With PBEsol+DMFT at 600 K with a fixed double counting, paramagnetic, we obtain for L12 FeNi3 (space group Pm-3m) (double counting: fixed, kelvin: 600) a charge gap of the paramagnetic DMFT solution of 0.0 eV, a largest screened local moment along one axis from paramagnetic DMFT of 2.6 μ_B and a highest DMFT-calculated instantaneous local moment along the quantization axis of 2.78 μ_B.